{"compound": "amorphous InGaZnO4", "system": "O atom (neighbours Zn at 2.10 Å (which has 4 O), In at 2.11 Å (4 O), In at 2.28 Å (5 O), In at 2.42 Å (5 O); 2.45 Å from the defect) at an O vacancy (charge 0; the missing O was bonded to 3 In; nearest metals In at 1.7 Å, In at 1.8 Å, In at 2.1 Å, Zn at 3.1 Å and In at 3.2 Å)", "method": "r²SCAN with a full core hole", "remark": "such values missed their lab check; a learned potential made the glass", "shift of the onset of the O K-edge absorption (relative to the same atom without the defect) [eV]": -0.43, "shift of the centroid of the O K-edge absorption (relative to the same atom without the defect) [eV]": -0.46}